Calculated properties

gold monocyanide (P6mm, No. 183); r2SCANh; calculated band-gap energy 2.14 eV
Sn₃La₂Ca₃ (P6₃/mcm, No. 193); r2SCAN+rVV10; theoretical density 4.63 g/cm³; energy relative to competing phases 35 meV atom⁻¹; cohesive energy (E_coh) 4.01 eV atom⁻¹; total DOS at the Fermi energy 0.14 per eV per atom
LiCuCoF6 (Pc); r2SCAN+U; cell volume per atom 10.6 Å³ per atom
chalcopyrite silver indium ditelluride; HSE06 hybrid DFT; calculated band-gap energy 0.95 eV [observed: band gap = 1.0 eV (approximate)]
NbTaCr₂O₈ (P2, No. 3); r2SCAN meta-GGA; cell volume per atom 12.0 Å³ per atom
MnO2 (P2/m), transition: Curie; r2SCAN+U fit to orders, mean field; TC^MFA (total-energy mapping) 144 K
Mg₂Pb₆Ge₁₁O₃₀ (P3, No. 143); r2SCAN+rVV10; theoretical density 6.80 g/cm³; energy relative to competing phases 25 meV atom⁻¹; cohesive energy (E_coh) 4.96 eV atom⁻¹
elpasolite Cs2NaScBr6 (Fm-3m); r2SCAN+rVV10; theoretical density 4.08 g/cm³; energy relative to competing phases -12 meV atom⁻¹; cohesive energy (E_coh) 3.61 eV atom⁻¹